First-principles data

At the r²SCAN level, troilite (FeS) (space group P-62c, #190) shows an effective mass of conduction electrons within the a–b plane of 5.0 m_e and a c-axis electron effective mass of 28 m_e.